First-principles data

α-cristobalite SiO2(101) with 4.9 single silanols per nm², band of the O-H stretch of weakly hydrogen-bonded OH bonded to Si (one mode per cell) at the reacting site before the step O-SiMe3* + ZnEt2 → O-ZnEt* + SiMe3Et (earlier: SiMe3(NMe2) binds at O-H and loses NMe2 as HNMe2), 1.6 nm² cell; rev-vdW-DF2 (remark: such values missed their lab check in r2SCAN+rVV10); wave number (harmonic) 3618 cm-1